Computed values

At the PBEsol level, PtCu3 (space group Pm-3m) shows a mean density of states in a window of roughly ±0.2 eV centred on E_F of 0.489 states/eV per atom.
At the HSE06 level, SrInN (space group P4/nmm, No. 129) shows a mean density of states in a window of roughly ±0.2 eV centred on E_F of 0.131 states/eV per atom.
According to r²SCAN, BaSb (space group Fm-3m, No. 225) has a mean density of states in a window of roughly ±0.2 eV centred on E_F of 1.594 states/eV per atom, an average electron speed at the Fermi level of 3.592 10⁵ m/s and an energy relative to the P-62m phase of 339.5 meV per atom.
At the MS-PBEl level, A15 V3Pt (-2% biaxial strain in the (001) plane) shows a mean density of states in a window of roughly ±0.2 eV centred on E_F of 1.299 states/eV per atom.
At the PBEsol level, TiNiZn5 (space group P4/mmm, No. 123) (+1.6% biaxial strain in the (001) plane) shows a mean density of states in a window of roughly ±0.2 eV centred on E_F of 0.419 states/eV per atom and a half-trace of the in-plane stress tensor (compression negative) of 1.267 GPa.
At the rVV10 level, Pt2ZnGe2 (space group P-3m1, No. 164) (at 6 GPa) shows a mean density of states in a window of roughly ±0.2 eV centred on E_F of 0.417 states/eV per atom.
According to BLYP, MnVO4 (space group Cmmm, No. 65) (remark: doubtful) has a mean density of states in a window of roughly ±0.2 eV centred on E_F of 0.532 states/eV per atom, a spin polarization around the Fermi energy of 2.97 % and a maximum spin magnetic moment on a single atom of 2.713 μ_B.
According to LDA, NbRu5Al4 (space group P4/mmm, No. 123) has a mean density of states in a window of roughly ±0.2 eV centred on E_F of 0.626 states/eV per atom.
According to r²SCAN, HfNi4Li (space group F-43m, No. 216) has a mean density of states in a window of roughly ±0.2 eV centred on E_F of 0.808 states/eV per atom, an arithmetic mean of the Voigt and Reuss shear moduli of 80.02 GPa, a Hill Young's modulus E_H of 207.1 GPa, a single-crystal elastic constant C11 of 253.4 GPa, a single-crystal elastic constant C12 of 125.1 GPa and a single-crystal elastic constant C44 of 92.80 GPa.
According to SCAN+rVV10, Ta4N5 (space group I4/m) (-4.5% uniaxial strain along [100], other dimensions held) has a mean density of states in a window of roughly ±0.2 eV centred on E_F of 0.149 states/eV per atom.
At the PBEsol level, alpha-Ta2C (+3% biaxial strain in the (11-20) plane) shows a mean density of states in a window of roughly ±0.2 eV centred on E_F of 0.221 states/eV per atom, a strain energy of 38.78 meV per atom and a half-trace of the in-plane stress tensor (compression negative) of 14.88 GPa.
According to optB86b-vdW, Hf2Ti3CN4 (space group I4mm) (-3% biaxial strain in the (110) plane) has a mean density of states in a window of roughly ±0.2 eV centred on E_F of 0.342 states/eV per atom, a strain energy of 42.67 meV per atom and a half-trace of the in-plane stress tensor (compression negative) of -22.89 GPa.